r2SCAN+rVV10 predicts that C$_{4}$H$_{8}$CdO$_{6}$ (space group No. 14) has a calculated band-gap energy of 4.99 eV.
In experiments on Ca2SnS4 (orthorhombic), the band gap is 2.32 eV. HSE06 gives Ca$_{2}$SnS$_{4}$ (space group No. 55) a calculated band-gap energy of 1.71 eV.